{"compound": "MnAl5", "space_group": "No. 140", "method": "r²SCAN", "resistivity–mean free path product along the worst axis [×10⁻¹⁶ Ω m²]": 23.4}
{"compound": "Cr2PaSe6", "space_group": "No. 12", "method": "r2SCAN+rVV10", "resistivity–mean free path product along the worst axis [×10⁻¹⁶ Ω m²]": 134, "degree of spin polarization of the current [%]": 15}
{"compound": "Sc8TiGa2", "space_group": "C2/m", "method": "r²SCAN", "resistivity–mean free path product along the worst axis [×10⁻¹⁶ Ω m²]": 68.3}
{"compound": "Ba2Ca3Ag2", "space_group": "C2/m", "method": "r²SCAN", "resistivity–mean free path product along the worst axis [×10⁻¹⁶ Ω m²]": 35.6, "degree of spin polarization of the current [%]": -15}
{"compound": "Nb2Pt9Cu", "space_group": "No. 123", "method": "r²SCAN", "resistivity–mean free path product along the worst axis [×10⁻¹⁶ Ω m²]": 25.4}
{"compound": "Ca5MgGa2", "space_group": "No. 140", "method": "r²SCAN", "resistivity–mean free path product along the worst axis [×10⁻¹⁶ Ω m²]": 23.0, "degree of spin polarization of the current [%]": 3}
{"compound": "Zr5CS5", "space_group": "No. 12", "method": "r²SCAN", "resistivity–mean free path product along the worst axis [×10⁻¹⁶ Ω m²]": 104}
{"compound": "FeCoPt2", "space_group": "No. 123", "method": "r²SCAN", "resistivity–mean free path product along the worst axis [×10⁻¹⁶ Ω m²]": 11.1, "degree of spin polarization of the current [%]": 56}
{"compound": "AuIn", "space_group": "No. 194", "method": "r²SCAN", "resistivity–mean free path product along the worst axis [×10⁻¹⁶ Ω m²]": 9.49}
{"compound": "ZnPt2AuO6", "space_group": "No. 65", "method": "r²SCAN", "resistivity–mean free path product along the worst axis [×10⁻¹⁶ Ω m²]": 93.9}
{"compound": "Sc2AgS", "space_group": "Cmcm", "method": "r²SCAN", "resistivity–mean free path product along the worst axis [×10⁻¹⁶ Ω m²]": 51.3}
{"compound": "CaMg3Ga2", "space_group": "No. 12", "method": "r²SCAN", "resistivity–mean free path product along the worst axis [×10⁻¹⁶ Ω m²]": 27.6}
{"compound": "Ca4Au5Ge2", "space_group": "P2/m", "method": "r²SCAN", "resistivity–mean free path product along the worst axis [×10⁻¹⁶ Ω m²]": 23.8}
{"compound": "La4Ag2N", "space_group": "No. 139", "method": "r²SCAN", "resistivity–mean free path product along the worst axis [×10⁻¹⁶ Ω m²]": 37.0, "degree of spin polarization of the current [%]": 0.0}
{"compound": "Zr3Cu", "space_group": "P4/mmm", "method": "r²SCAN", "resistivity–mean free path product along the worst axis [×10⁻¹⁶ Ω m²]": 25.5}
{"compound": "SrPd3Sb", "space_group": "No. 74", "method": "r²SCAN", "resistivity–mean free path product along the worst axis [×10⁻¹⁶ Ω m²]": 29.5}